| compound | space group | case | method | remark | result |
|---|---|---|---|---|---|
| self-trapped holes (a peroxide at charge +2) in amorphous In-Ga-Zn oxide (In:Ga:Zn = 2:3:1) | - | on atoms within a few Å of an O site at the top of the valence band, originally bonded to Ga at 1.90 Å, Zn at 1.96 Å, In at 2.09 Å | HISS | a learned potential made the glass; not checked against measurements, and a related check on crystals missed; a single hole may be bound too weakly; one site in one model | (2+/+) defect level below the bottom of the conduction band 2.11 eV; (+/0) defect level below the bottom of the conduction band 2.54 eV; (2+/+) defect level above the top of the valence band 1.64 eV; (+/0) defect level above the top of the valence band 1.22 eV |
| NH2OH → NH2 + OH (gas phase) | - | parent molecule: hydroxylamine | r²SCAN-D4//ωB97X-D3(BJ) | not checked against measurements | ΔE_diss(0 K) 2.43 eV |
| CoAs2 | Pnnm | r2SCAN structure, axes c < a < b | LAK | - | specific Sharvin conductance, (001) plane 0.522 ×10¹⁵ S/m²; specific Sharvin conductance, (100) plane 0.200 ×10¹⁵ S/m²; specific Sharvin conductance, (010) plane 0.203 ×10¹⁵ S/m²; specific Sharvin conductance, (110) plane 0.199 ×10¹⁵ S/m²; specific Sharvin conductance, (101) plane 0.452 ×10¹⁵ S/m²; specific Sharvin conductance, (011) plane 0.461 ×10¹⁵ S/m² |
| boron nitride (BN) | F-43m | vacancy on B's site, BTE-RTA, T = 300 K, q = -3, n_def = 1e20 cm⁻³, carrier-phonon scattering not included | PBEsol (partly with r²SCAN force constants) + T-matrix and Boltzmann transport | the same calculation in r2SCAN missed its lab check on dopants that give free carriers; the defect's scattering is probably a little low; a lower structure may have been missed; this charge state may not be the stable one | vibrational frequency below which modes carry 50% of the phonon heat flux 7.2 THz; phonon mean free path Λ corresponding to a normalized cumulative thermal conductivity of 50% 440 nm |
| the gas-phase dissociative ionization e⁻ + TiCl3(OH) → TiCl3⁺ + OH + 2 e⁻ | - | - | r²SCAN-D4//ωB97X-D3(BJ) | not checked against measurements | minimum energy thermochemically required for the reaction at 0 K 13.24 eV |
| hexagonal close-packed ruthenium (0001) with 7.9 × 10¹⁸ oxygen atoms per m², deposited randomly and annealed | - | averaged over 2 configurations, surface cell area 101 Å² | PBEsol + Boltzmann transport | the same calculation in r2SCAN missed its lab check | diffusivity of surface scattering, 1 - p (0 if perfectly specular) 0.796; resistivity size-effect coefficient per surface, Δρ × t, thick-film limit 5.73 μΩ cm nm |
| clean TiN (100) facet | - | reaction [C2H5O]* + Hf(NMe2)4 → NMe2* + [C2H5O]Hf(NMe2)3 (Hf(NMe2)4 = tetrakis(dimethylamido)hafnium) at a full inhibitor layer of ethanol (bound by EtOH → C2H5O* + ½ H2; 6.7 per nm²), less one molecule per cell,, lateral cell area 1.78 nm², under 10 Pa of gas | transition-state theory on r²SCAN+rVV10 | not checked against measurements; other bonds change too; with estimated vibrations | lg(r_net / s⁻¹) per site, competing pathways excluded, T = 150 °C -25.7; lg(r_net / s⁻¹) per site, competing pathways excluded, T = 250 °C -22.2; lg(r_net / s⁻¹) per site, competing pathways excluded, T = 350 °C -19.8 |
| H/Ge(100)-(2×1) at one H per dimer atom | - | GeCl4 adsorbed, A = 1.28 nm² per cell | transition-state theory on ωB97M-V//r²SCAN+rVV10 | not checked against measurements | lg(k_des/s⁻¹), molecular desorption, T = 150 °C 11.3; lg(k_des/s⁻¹), molecular desorption, T = 250 °C 12.2; lg(k_des/s⁻¹), molecular desorption, T = 350 °C 12.8; lg(k_des/s⁻¹), molecular desorption, T = 450 °C 13.1 |
| monoclinic ZrO2 | P21/c | interstitial In, in the lowest form on its migration path | DFT-PBEsol | a rival form or path lies close; not checked against measurements | lowest principal value of the defect elastic dipole, q = +1, Fermi energy at the valence-band maximum (expansion positive) 9.5 eV; middle of the three eigenvalues of the elastic dipole P, charge state q = +1, Fermi level pinned at the VBM, P > 0 for expansion 19.8 eV; elastic dipole tensor, max. principal value (q = +1, E_F at VBM, > 0 for expansion) 25.8 eV |
| bare Mo(110) | - | reaction C4H11OSi* + H2 → SiMe3(OMe) + H* at a full inhibitor layer of methoxytrimethylsilane (bound by SiMe3(OMe) → SiC4H11O* + ½ H2; 2.6 per nm²), 1.54 nm² cell, gas at 10 Pa | transition-state theory on rev-vdW-DF2//r²SCAN+rVV10 | r2SCAN+rVV10 missed its lab check on layers' densities and losses | E_a for desorption of the gaseous product (Arrhenius, 250 °C) 0.67 eV; log10 k_des (k_des in s⁻¹) for the gaseous product at 250 °C 11.7 |
| gas-phase reaction WCl3(OiPr)3 → WCl3(OiPr)2 + OiPr | - | - | a collision-limit estimate on PBE0-D3(BJ) | not checked against measurements | log₁₀ of the upper-bound high-pressure-limit rate coefficient in s⁻¹ at 200 °C -11.0; log₁₀ of the upper-bound high-pressure-limit rate coefficient in s⁻¹ at 300 °C -5.5; log₁₀ of the upper-bound high-pressure-limit rate coefficient in s⁻¹ at 400 °C -1.6 |
| dissociative ionization of gaseous NiH by electron impact to form Ni⁺ + H + 2 e⁻ | - | - | CCSD(T)//ωB97X-D3(BJ) | not checked against measurements | minimum energy thermochemically required for the reaction at 0 K 10.47 eV |
| a-InGaZnO4 (cooling rate 3 K/ps) | - | H atom (of a hydroxyl; nearest O at 1.004 and 1.67 Å; its O has Ga at 1.84 Å (which has 4 O), In at 2.12 Å (5 O)) at interstitial H (charge +1; as a hydroxyl; nearest metals Ga at 2.4 Å, In at 2.6 Å, Zn at 2.7 Å, Zn at 2.7 Å and Ga at 2.9 Å) | DFT-r2SCAN | such values missed their lab check, which had only other elements; a learned potential made the glass | C_Q(²H) 0.185 MHz; asymmetry parameter η of the electric field gradient tensor 0.10 |
| amorphous ZrO2 on amorphous Al2O3 | - | O vacancy (charge +2; 0.6 Å into the amorphous ZrO2 from the interface; nearest its centre are O at 1.7 Å, Al at 2.1 Å and Zr at 2.1 Å) in a stack | PBEsol on HSE06 geometries | atoms' shifts narrowly missed their lab check; one small model of the interface; includes a wider rearrangement of the stack | change in initial-state O 1s binding energy caused by the defect at one atom 3.7 Å from its centre 0.57 eV; change in initial-state O 1s binding energy caused by the defect at one atom 3.8 Å from its centre 0.50 eV; change in initial-state O 1s binding energy caused by the defect at one atom 3.9 Å from its centre 0.63 eV; change in initial-state Zr 3d binding energy caused by the defect at one atom 4.0 Å from its centre 0.43 eV |
| m-Hf0.5Zr0.5O2 (-111) slab in vacuum (P21/c, 6 cation layers) | - | alternately stacked hafnium and zirconium planes, uncoated | r²SCAN+rVV10 | this method missed its lab check | Δd_1,2/d_bulk (cation layers counted from the surface, average of both surfaces) 0.5 %; Δd_2,3/d_bulk (cation layers counted from the surface, average of both surfaces) 0.1 %; Δd_3,4/d_bulk (cation layers counted from the surface, average of both surfaces) 0.1 % |
| Al | Fm-3m | Mn on Al's site at the top of the slip by 1/6[11-2] on (111) | RPBE on r²SCAN geometries | not checked against measurements | E_seg at the site nearest the fault plane, negative for binding 0.111 eV; minimum segregation energy among sites near the fault, negative if attractive -0.005 eV |
| wurtzite Al0.67Sc0.33N containing 25 at.% gallium relative to total cations | - | cell relaxed to zero stress, single Al20Sc16Ga12N48 SQS, all units switched together via the layered hexagonal phase | DFT-r2SCAN | - | ferroelectric polarization P_s along c, half of the total reversal 2P_s 114.3 μC/cm² |
| *Ta(CH3)3(NH2)Cl2 + *H → *Ta(CH3)2(NH2)Cl2 + *CH4 step over N-terminated ε-phase TaN(10-11) | - | - | r²SCAN+rVV10//rev-vdW-DF2 | the same calculation in rev-vdW-DF2 missed its lab check; a bond is so stretched that an adsorbate may be little more than its pieces; a pose with a barely broken bond is lower; the barrier may be far too high, as the path may not begin at the reactant's lowest pose; the path may not begin at the reactant's pose | energy barrier measured from the isolated adsorbed reactants 1.51 eV |
| gallium zinc oxide (amorphous, 5 Ga per 1 Zn) | - | metal with a share of the trapped electrons at an O vacancy (charge 0) | HSE06 ΔSCF on r²SCAN geometries | not checked against measurements; a learned potential made the glass | ΔE_B(Ga 2p) relative to the Ga average in the defect-free film (mean of 14 sites where the atom is Ga) -0.30 eV; ΔE_B(Ga 2p) relative to the Ga average in the defect-free film (minimum of 14 Ga sites) -0.69 eV; Ga 2p chemical shift with respect to the average Ga 2p binding energy in the defect-free film, highest of 14 sites where that atom is gallium 0.31 eV; 1σ of the Ga 2p CLS (N = 14 sites with Ga as that atom) 0.30 eV; Ga 2p BE shift vs. the defect-free film's Ga mean (average of the 11 sites with 3 O as bonded neighbors) -0.37 eV; Ga 2p BE shift vs. the defect-free film's Ga mean (average of the 3 sites with 4 O as bonded neighbors) -0.04 eV |
| wurtzite gallium mononitride | - | pair made of the Ga self-interstitial and substitutional As on the N site, charge +1, atom: Ga with 2 N at 1.96 to 1.97 Å, 3 Ga at 2.15 to 2.67 Å and 1 As at 2.43 Å, part of the defect | r²SCAN ΔSCF | such values missed their lab check, which had only other elements | ΔE_B(Ga 2p) relative to the perfect crystal 0.40 eV; Ga 2p initial-state CLS vs. defect-free bulk 0.97 eV; core-hole screening component of the gallium 2p XPS chemical shift vs. the defect-free crystal -0.57 eV |
| bare amorphous HfO2 | - | etch step CHF3(g) → CF2 (near the surface, with no covalent bond to it) + F (on 1 Hf) + H (on 1 O) (CHF3 breaking its C-F bond), 1.19 nm² cell | rev-vdW-DF2//r²SCAN+rVV10 | not checked against measurements; one patch of a glass that a learned potential made | adsorption energy before reaction (negative if bound) -0.70 eV; reaction energy ΔE_r from the isolated reactants to the product -0.40 eV |
| wurtzite zinc monoxide | P6_3mc | pair made of substitutional N on the O site and substitutional N on the O site, q = -1, S = 1/2, approximate Cs symmetry | DD-PBE0 on HSE06 geometries | - | total nitrogen spin population 0.79 electrons; total oxygen spin population 0.08 electrons; total zinc spin population 0.13 electrons |
| gaseous AlCl2(OSiMe3) | - | - | PBE0-D3(BJ) | - | dipole moment 1.88 D; ε_HOMO -8.33 eV; calculated E_gap (HOMO-LUMO) 7.21 eV; ZPVE 312.6 kJ/mol; S⦵(298 K) 480 J/(mol K); calculated harmonic wavenumber of the strongest IR absorption band 1096 cm^-1 |
| gas-phase dissociative electron attachment e⁻ + CF2=C=CF2 → C3F3 + F⁻ | - | parent molecule: tetrafluoroallene | B2GP-PLYP-D3(BJ)//ωB97X-D3(BJ) | not checked against measurements | minimum energy thermochemically required for the reaction at 0 K 1.69 eV |